Computed values

* gas-phase addition pathway from MoOCl4 + H2O to Mo(OH)2Cl4: PW6B95-D3(BJ)//ωB97X-D3(BJ) (remark: not checked against measurements) Δ‡H at 298 K (singlet PES, referenced to separated reactants) 114.0 kJ/mol
* Ru(0001), with a quarter layer of O in hcp hollows (2×2), surface Ru atom (bonded to 9 Ru, and to Cl of the adsorbate; 1.2 Å below the adsorbate-free surface's top heavy atom) beside reacted Cl2 (split into 2 × Cl (on Ru)), coverage 0.99 per nm²: r²SCAN+rVV10 (remark: other products may be lower) Ru-Ru bond length (min) 2.56 angstrom, maximum bond distance r_max(Ru–Ru) 2.74 angstrom, d(Ru–Cl_ads) 2.44 angstrom
* single gas-phase pair of neutral S and Nb atoms, lowest electronic state found, head-on collision, vs. center-of-mass energy: scalar-relativistic MP2 (remark: not checked against measurements) minimum internuclear distance at a collision energy of 1 eV 1.627 angstrom, minimum internuclear distance at a collision energy of 3 eV 1.579 angstrom, minimum internuclear distance at a collision energy of 10 eV 1.464 angstrom, minimum internuclear distance at a collision energy of 30 eV 1.281 angstrom, minimum internuclear distance at a collision energy of 100 eV 1.026 angstrom, minimum internuclear distance at a collision energy of 300 eV 0.784 angstrom
* reaction MoCp2* + H* → Mo(Cp)* + CpH* on Mo(111): rev-vdW-DF2 (remark: this method missed its lab check; the saddle is only one stage's, and another may be higher; DFT didn't follow the whole path) ΔE‡ from the separately adsorbed reactants 1.36 eV
* diamond cubic Si, B on a lattice site complexed with a Cr interstitial, charge +1, spin 2, about Cs symmetry, nucleus: Si with 1 B at 2.19 Å, 3 Si at 2.38 to 2.45 Å and 1 Cr at 2.61 Å, 2.61 Å from the atom with the most spin: DD-PBE0 on HSE06 geometries (remark: the isotropic part lacks core polarization) isotropic hyperfine constant a(²⁹Si) 1.82 MHz, ²⁹Si anisotropic HFCC A_aniso (A∥ = A_iso + 2A_aniso) -2.15 MHz
* InN(11-20) clean surface, reaction Si (adatom) + In (top layer) → Si (top layer) + In (adatom) (an adatom's exchange into the top layer), slab model with a 1.40 nm² lateral cell: HSE06-D3(BJ)//r²SCAN+rVV10 (remark: not checked against measurements) energy of the products relative to the reactants -2.50 eV, energy of reaction to the product, lowest-energy site found -3.27 eV
* amorphous In-Ga-Zn-O (In:Ga:Zn = 1:3:2), O atom (bonded to 1 In and 2 Ga; 3.33 Å from the defect) at interstitial H (charge -1; as H on metal; nearest metals In at 1.8 Å, Ga at 2.7 Å, Ga at 2.7 Å, Zn at 2.8 Å and Zn at 2.9 Å): HSE06 on r²SCAN geometries (remark: such values missed their lab check; a learned potential made the glass; usually not the lowest form at this charge) ¹⁷O NMR quadrupolar coupling parameter C_Q 4.92 MHz
* gas-phase ion-pair formation e⁻ + AlMe(NH2) → AlMe⁺ + NH2⁻ + e⁻: CCSD(T)//ωB97X-D3(BJ) (remark: not checked against measurements) thermochemical threshold at 0 K 10.07 eV
* Pt(111) surface carrying 3.7 adsorbed oxygen atoms per nm², with no termination before adsorption, removal of one surface atom as PtO2(g), periodic surface cell, 0.80 nm² in area: rev-vdW-DF2//r²SCAN+rVV10 (remark: not checked against measurements; an upper bound) E_removal (easiest site found, any ligands from the surface) 4.71 eV
* gas-phase dissociative electron attachment e⁻ + AlCl(OtBu) → Al(OtBu) + Cl⁻: r²SCAN-D4//ωB97X-D3(BJ) (remark: not checked against measurements) thermochemical threshold at 0 K -0.28 eV
* N_O in amorphous In-Ga-Zn-O (In:Ga:Zn = 3:2:1), where the host O had one 1.97 Å bond to Ga and three bonds to In of 2.12, 2.19 and 2.22 Å: HSE06 (remark: a learned potential made the glass; not checked against measurements, and a related check on crystals missed; one site in one model) (+1/-1) CTL above the VBM 1.54 eV
* gas-phase ligand exchange between CuCl and AlH(CH3)2 to form CuH and Al(CH3)2Cl: CCSD(T)//ωB97X-D3(BJ) (remark: not checked against measurements) enthalpy change of the reaction at 298 K -53.8 kJ/mol
* the gas-phase dissociation SiMe(SiH3) → Si(SiH3) + CH3: CCSD(T)//ωB97X-D3(BJ) (remark: not checked against measurements) BDE at 0 K 3.02 eV
* gas-phase dissociation CH2NMe2 → CH3N(CH)CH3 + H, parent molecule: dimethylaminomethyl radical: ωB97M-V//ωB97X-D3(BJ) (remark: not checked against measurements) BDE at 0 K 2.97 eV
* hydroxylated wurtzite ZnO(0001), with 5.6 bridging OH per nm², C atom (in CH3O3S; bonded to 3 H and S) of the adsorbed product of the step OH* + MeSO3H → O3SMe* + H2O, coverage 0.92 per nm²: r²SCAN on r²SCAN+rVV10 geometries (remark: the slab has an unscreened polarization field; the product may have lower forms) ground-state partial charge on C from Bader analysis -0.18 e, Bader charge of C with the core hole (hole charge included) -1.18 e, adsorbate's uptake of Bader electrons in response to core ionisation (overstates the charge transfer) 0.15
* Al [Fm-3m], O-S pair (interstitial O and S off-centre on a vacant Al site), 108-site supercell: RPBE on rescaled r²SCAN geometries (remark: not checked against measurements; takes r2SCAN's k-mesh correction, which is too large for this functional; may include binding to the vacancy beside S; only an order of magnitude, with no vibrational entropy) base-10 logarithm of the mass-action constant for pair formation at 100 °C (dilute solution, concentrations per host atom) 4.0, base-10 logarithm of the mass-action constant for pair formation at 400 °C (dilute solution, concentrations per host atom) 2.5